First-principles data

Formula; Space group; System; Method; Remark; Result
In4Sb3As; P-43m; -; r²SCAN+rVV10; -; "single-axis rms displacement u_rms (In, 298 K) 0.123 Å; single-axis rms displacement u_rms (Sb, 298 K) 0.113 Å; single-axis rms displacement u_rms (As, 298 K) 0.111 Å"
P3Tc; Pnma, No. 62; electrons; r²SCAN+SOC; The undoped crystal's own electrons and holes change the coefficient by 10 μV/K or more up to 10¹⁹ per cm³ at 600 K and up to 10²⁰ at 900 K, and the second set's often at heavier doping and lower temperature too. Those values hang on the gap, and on giving electrons and holes the same relaxation time. r2SCAN usually makes a gap too narrow. HSE06 gives these bands a gap of 0.90 eV; "Seebeck coefficient (1e+18 cm⁻³ doping, 900 K) -62 uV/K; Seebeck coefficient (1e+19 cm⁻³ doping, 900 K) -137 uV/K; Seebeck coefficient (1e+20 cm⁻³ doping, 900 K) -356 uV/K; Seebeck coefficient (1e+21 cm⁻³ doping, 900 K) -212 uV/K"